Simulation summary

Q: What does r²SCAN+U with spin-orbit coupling give for MnO$_{3}$Te (Pnma)?
A: The θ$_{cant}$ is 0.69 degrees and the weak FM moment per magnetic site is 0.059 Bohr magnetons.

Task: estimate the r²SCAN+U with spin-orbit coupling result for MnPtO3 (R3c).
Answer: θ$_{cant}$ 0.45 degrees and weak FM moment per magnetic site 0.048 Bohr magnetons